Calculated properties

DD-r²SCAN predicts that Sb_Ga in cubic GaP (in its lowest form at each charge) (remark: not checked against measurements) has a triply degenerate eigenvalue of the elastic dipole tensor (q = 0, > 0 for dilatation of the crystal) of 10.3 eV.
HSE06 gives interstitial Be in BN (space group F-43m) (in the lowest form on its migration path) (remark: not checked against measurements) an isotropic elastic dipole in charge state +2 with the Fermi level at the VBM (positive for lattice expansion) of 16.3 eV.
r2SCAN gives Sn_Ta in bcc Ta (remark: the same calculation in PBEsol missed its lab check) a principal value of the isotropic elastic dipole tensor, P (positive = expansive) of 3.7 eV.
PBEsol gives Zn_Ta in rock-salt TaC (remark: not checked against measurements) a principal value of the isotropic elastic dipole tensor, P (positive = expansive) of -1.0 eV.
r2SCAN predicts that Cl_S–v_Zn in cubic ZnS (in its lowest form at each charge) (remark: not checked against measurements) has an isotropic elastic dipole in charge state -1 with the Fermi level at the VBM (positive for lattice expansion) of -2.7 eV.
r2SCAN gives Ag_Ga in zinc-blende GaAs (in its lowest form at each charge) an isotropic elastic dipole in charge state -2 with the Fermi level at the VBM (positive for lattice expansion) of 3.2 eV.
r2SCAN gives Li_Nb in bcc Nb (remark: the same calculation in PBEsol missed its lab check) a principal value of the isotropic elastic dipole tensor, P (positive = expansive) of -3.0 eV.